Simulation summary

Q: What does r2SCAN+rVV10 and r2SCAN give for Ag<sub>2</sub>ZnI<sub>4</sub> (Pmn2<sub>1</sub>)?
A: The elastic constant (C44) is 5.9 GPa, the elastic constant (C55) is 5.7 GPa and the elastic constant (C66) is 5.2 GPa.

Task: estimate the r2SCAN+rVV10 and r2SCAN result for BaAg<sub>2</sub>HfS<sub>4</sub> (I222).
Answer: elastic constant (C11) 84.3 GPa, elastic constant (C12) 38.2 GPa, elastic constant (C13) 31.6 GPa, elastic constant (C22) 57.0 GPa, elastic constant (C23) 26.1 GPa and elastic constant (C33) 62.6 GPa

Task: estimate the r2SCAN result for InGa2N3 (Cc).
Answer: elastic constant (C44) 78.8 GPa, elastic constant (C55) 74.3 GPa, elastic constant (C66) 102 GPa, elastic constant (C15) 38.7 GPa, elastic constant (C25) -35.7 GPa and elastic constant (C35) 0.6 GPa

Q: What does r2SCAN+rVV10 and r2SCAN give for BaAsSe<sub>2</sub> (C2)?
A: The elastic constant (C11) is 67.0 GPa, the elastic constant (C12) is 12.6 GPa, the elastic constant (C13) is 20.0 GPa, the elastic constant (C22) is 72.0 GPa, the elastic constant (C23) is 11.6 GPa and the elastic constant (C33) is 58.5 GPa.

Task: estimate the PBEsol+U result for ZrNbO<sub>4</sub> (I4<sub>1</sub>md).
Answer: elastic constant (C11) 435 GPa, elastic constant (C12) 32.5 GPa, elastic constant (C13) 178 GPa, elastic constant (C33) 362 GPa, elastic constant (C44) 82.7 GPa and elastic constant (C66) 36.2 GPa

Q: What does r2SCAN and HSE06 give for wurtz-kesterite Ag<sub>2</sub>FeSiS<sub>4</sub>?
A: The elastic constant (C11) is 112 GPa, the elastic constant (C12) is 51.3 GPa, the elastic constant (C13) is 51.0 GPa, the elastic constant (C22) is 87.3 GPa, the elastic constant (C23) is 53.0 GPa and the elastic constant (C33) is 88.0 GPa.

Q: What does r2SCAN give for Ca<sub>4</sub>Al<sub>2</sub>Si<sub>2</sub>O<sub>11</sub> (C2)?
A: The elastic constant (C11) is 272 GPa, the elastic constant (C12) is 111 GPa, the elastic constant (C13) is 60.6 GPa, the elastic constant (C22) is 287 GPa, the elastic constant (C23) is 64.4 GPa and the elastic constant (C33) is 351 GPa.

Task: estimate the r2SCAN+rVV10 and r2SCAN result for TiP<sub>2</sub>S<sub>6</sub> (R3).
Answer: elastic constant (C11) 78.3 GPa, elastic constant (C12) 22.0 GPa, elastic constant (C13) 2.1 GPa, elastic constant (C33) 30.1 GPa, elastic constant (C44) 7.7 GPa and elastic constant (C14) -0.4 GPa

Q: What does r2SCAN give for Cu<sub>4</sub>SnP<sub>10</sub> (R3m)?
A: The elastic constant (C11) is 145 GPa, the elastic constant (C12) is 23.7 GPa, the elastic constant (C13) is 18.9 GPa, the elastic constant (C33) is 189 GPa, the elastic constant (C44) is 55.1 GPa and the elastic constant (C14) is 18.0 GPa.

Task: estimate the r2SCAN result for LiNbO<sub>2</sub> (R3m).
Answer: elastic constant (C11) 450 GPa, elastic constant (C12) 114 GPa, elastic constant (C13) 31.0 GPa, elastic constant (C33) 276 GPa, elastic constant (C44) 29.4 GPa and elastic constant (C14) 17.4 GPa

Q: What does r2SCAN give for layered perovskite Sr<sub>2</sub>Nb<sub>2</sub>O<sub>7</sub> (Cmc2<sub>1</sub>)?
A: The elastic constant (C44) is 37.9 GPa, the elastic constant (C55) is 99.2 GPa and the elastic constant (C66) is 63.2 GPa.

Q: What does r2SCAN and HSE06 give for Cu<sub>2</sub>AsPO<sub>7</sub> (Cm)?
A: The elastic constant (C11) is 97.4 GPa, the elastic constant (C12) is 46.1 GPa, the elastic constant (C13) is 74.1 GPa, the elastic constant (C22) is 251 GPa, the elastic constant (C23) is 128 GPa and the elastic constant (C33) is 215 GPa.

Task: estimate the r2SCAN result for Ca<sub>2</sub>Ga<sub>2</sub>O<sub>5</sub> (Ima2).
Answer: elastic constant (C11) 214 GPa, elastic constant (C12) 125 GPa, elastic constant (C13) 97.6 GPa, elastic constant (C22) 253 GPa, elastic constant (C23) 75.5 GPa and elastic constant (C33) 246 GPa

Q: What does r2SCAN+rVV10 and r2SCAN give for AgZn2GaTe4 (I-42m)?
A: The elastic constant (C11) is 69.9 GPa, the elastic constant (C12) is 41.8 GPa, the elastic constant (C13) is 42.5 GPa, the elastic constant (C33) is 67.5 GPa, the elastic constant (C44) is 28.8 GPa and the elastic constant (C66) is 28.8 GPa.

Task: estimate the r2SCAN result for Hf<sub>3</sub>O<sub>3</sub>N<sub>2</sub> (Cmc2<sub>1</sub>).
Answer: elastic constant (C11) 319 GPa, elastic constant (C12) 159 GPa, elastic constant (C13) 127 GPa, elastic constant (C22) 347 GPa, elastic constant (C23) 105 GPa and elastic constant (C33) 306 GPa

Task: estimate the r2SCAN result for Ba4Lu6O13 (Iba2).
Answer: elastic constant (C11) 195 GPa, elastic constant (C12) 71.3 GPa, elastic constant (C13) 59.1 GPa, elastic constant (C22) 181 GPa, elastic constant (C23) 69.1 GPa and elastic constant (C33) 190 GPa

Task: estimate the r2SCAN+rVV10 and r2SCAN result for Ba<sub>2</sub>AuP (R3m).
Answer: elastic constant (C11) 47.3 GPa, elastic constant (C12) 22.3 GPa, elastic constant (C13) 19.3 GPa, elastic constant (C33) 47.9 GPa, elastic constant (C44) 17.0 GPa and elastic constant (C14) -3.3 GPa

Task: estimate the r2SCAN+rVV10 and r2SCAN result for Ge<sub>4</sub>SiS<sub>6</sub> (Cc).
Answer: elastic constant (C44) 6.3 GPa, elastic constant (C55) 10.5 GPa, elastic constant (C66) 5.2 GPa, elastic constant (C15) -3.5 GPa, elastic constant (C25) -0.7 GPa and elastic constant (C35) -7.1 GPa

Task: estimate the r2SCAN and HSE06 result for breathing pyrochlore CuGaCr<sub>4</sub>S<sub>8</sub>.
Answer: elastic constant (C11) 151 GPa, elastic constant (C12) 70.3 GPa and elastic constant (C44) 53.9 GPa

Task: estimate the r2SCAN result for LaY3V4O16 (C222).
Answer: elastic constant (C44) 94.9 GPa, elastic constant (C55) 45.4 GPa and elastic constant (C66) 45.4 GPa

Q: What does r2SCAN+U and HSE06 give for Ca2CrO3(PO4) (Cm)?
A: The elastic constant (C44) is 43.7 GPa, the elastic constant (C55) is 51.2 GPa, the elastic constant (C66) is 28.9 GPa, the elastic constant (C15) is -7.2 GPa, the elastic constant (C25) is 23.9 GPa and the elastic constant (C35) is 3.9 GPa.

Task: estimate the r2SCAN+rVV10 and HSE06 result for Mg<sub>4</sub>MnTe<sub>4</sub>Se (I-4).
Answer: elastic constant (C16) 5.5 GPa

Task: estimate the r2SCAN result for Al<sub>5</sub>As<sub>2</sub>PSe<sub>3</sub> (Pmm2).
Answer: elastic constant (C44) 35.3 GPa, elastic constant (C55) 44.3 GPa and elastic constant (C66) 15.9 GPa

Task: estimate the r2SCAN+rVV10 and r2SCAN result for SiNF (Pmn21).
Answer: elastic constant (C11) 417 GPa, elastic constant (C12) 17.5 GPa, elastic constant (C13) 97.7 GPa, elastic constant (C22) 49.7 GPa, elastic constant (C23) 29.9 GPa and elastic constant (C33) 286 GPa